First-principles data

With HSE06, we obtain for YBi3S6 (P21/m) a computed Eg of 1.79 eV.

Calculations on KRbF3 (Imma, no. 74) with HSE06 yield a computed Eg of 2.77 eV.

With r2SCAN, we obtain for VNi2P2 (P-3m1) a computed Eg of 0.00 eV.

Calculations on Bi2In6Ni (P-62m, no. 189) with r²SCAN+rVV10 yield a computed Eg of 0.00 eV.

With HSE06, we obtain for CoCsS2 (C2/m, no. 12) a computed Eg of 1.85 eV.

With HSE06, we obtain for K4H3F (Pm-3m) a computed Eg of 4.54 eV.

With r2SCAN, we obtain for Fe6SrGe6 (P6/mmm, no. 191) a computed Eg of 0.00 eV.

With r²SCAN+rVV10, we obtain for Bi2Mn2Ca (P-3m1, no. 164) a computed Eg of 0.46 eV.

Calculations on Sc2MgSnN (P4/mmm) with r2SCAN yield a computed Eg of 0.00 eV.

Calculations on Zn2Zr3 (C2/m, no. 12) with r2SCAN yield a computed Eg of 0.00 eV.

Calculations on Al4GeO8 (C2/m, no. 12) with GW (G0W0 from r²SCAN) yield a computed Eg of 7.28 eV.

With HSE06, we obtain for CdSb2 (P43212, no. 96) a computed Eg of 1.20 eV.

Calculations on Al2SrSe4 (Cccm, no. 66) with r²SCAN+rVV10 yield a computed Eg of 3.63 eV.

Calculations on NiCu6GeS8 (F-43m, no. 216) with r2SCAN yield a computed Eg of 0.00 eV.

Calculations on CrV2Te4 (Cm) with r2SCAN yield a computed Eg of 0.00 eV.

With r²SCAN+rVV10, we obtain for TlBaTaS4 (Pnma) a computed Eg of 2.67 eV.

With HSE06, we obtain for Cr4USe8 (R-3m) a computed Eg of 0.66 eV.

Calculations on MgPb2Cs3F9 (P-3m1, no. 164) with HSE06 yield a computed Eg of 5.46 eV.

With HSE06, we obtain for FrZnCmTe3 (Cmcm, no. 63) a computed Eg of 2.16 eV.

With r²SCAN+rVV10, we obtain for C17H20N2 (P21) a computed Eg of 2.77 eV.

Calculations on RhCaK2O4 (P2/m, no. 10) with HSE06 yield a computed Eg of 0.95 eV.

As measured, BiLaBa2O6 (phase not stated) has an optical gap of 1.77 eV (powder, square-root (indirect-type) extrapolation, diffuse reflectance). With HSE06, we obtain for BiLaBa2O6 (I4/m, no. 87) a computed Eg of 3.54 eV.

Calculations on AgInCr4Se8 (F-43m) with HSE06 yield a computed Eg of 0.67 eV.

Calculations on NpMnSr2O6 (P21/c, no. 14) with HSE06 yield a computed Eg of 2.27 eV.